First-principles data

HfTi2Ge (Cmcm, no. 63) | PBEsol | G: 79 GPa | E-modulus: 198 GPa
HfZr2N3 (P-3m1) | PBEsol | magnetic moment: 0.00 Bohr magnetons per atom